When Ar [R-3m] (at 2 GPa) is calculated with PET-MAD-S 1.6+D3(BJ) (machine-learned potential), the enthalpy difference with respect to bcc is -14.01 meV per atom.

We ran AM05 on alpha-Al (at 5 GPa) (remark: doubtful: it includes the strain energy of another functional's geometry) and found that its enthalpy difference with respect to bcc is -110.3 meV per atom.